Simulation summary

Crystal; Case; Functional; Si-F distance (bond to the leaving group) [Å]; Magnitude of the imaginary frequency [cm-1]
the second transition state in the aqueous cleavage of the Si-F bond of Si(OH)3-F by water; "4 further explicit waters, in pure water, associative path; at this point: H transfer"; B3LYP-D4/C-PCM; 1.728; 498